compound	symmetry	method	result
Sc2SiS	R-3m	DFT-r2SCAN	ρ 3.24 g/cc; energy relative to the most stable decomposition products 81 meV/atom; E_coh per atom 5.34 eV per atom; N(E_F) 0.24 per eV per atom
Ni2Co(PO4)2	P21	r2SCAN+U, with HSE06's ε∞	wavenumber of the highest vibrational mode at the Brillouin zone center with TO–LO splitting 1159 cm^-1